{"formula": "clean amorphous InGaZnO4", "case": "surface O atom (bonded to Ga, Zn and In, and to Si of the adsorbate; 1.8 Å below the adsorbate-free surface's top heavy atom) beside intact adsorbed SiF4, areal coverage of 0.86 per square nanometer", "xc": "r²SCAN+rVV10", "remark": "one small patch, and a learned potential made the glass", "O-Ga bond distance [Å]": 1.95, "O-Zn bond distance [Å]": 2.02, "O-In bond distance [Å]": 2.24, "d(O–Si_ads) [Å]": 1.90}
{"formula": "α-cristobalite SiO2(101) with 4.9 single silanols per nm²", "case": "O atom (in C2H8GaHfO3; bonded to Ga and Hf; accepting an H bond from O) of the adsorbed product of the step Hf-O-H* + GaMe3 → Hf-O-GaMe2* + CH4 (earlier: HfCl4 binds at O-H and loses Cl as HCl, then H2O replaces the grafted group's Cl with OH, releasing HCl (three times)), coverage 0.61 per nm²", "xc": "r²SCAN+rVV10", "remark": "the product may have lower forms", "O-Ga bond distance [Å]": 1.91, "O-Hf bond distance [Å]": 1.95, "H···acceptor distance of the hydrogen bond accepted from O [Å]": 1.66, "height above the topmost non-hydrogen atom of the adsorbate-free surface [Å]": 1.3}
{"formula": "CuAu-type InGaAs2", "case": "O dopant on an As site (O_{As}), In/Ga ordered on alternating (001) planes (real alloy mostly random), charge state +1, Cs symmetry", "xc": "PBEsol at r²SCAN's lattice", "defect bond length d_O-Ga from a single-k-point calculation in the 64-site supercell [Å]": 1.938}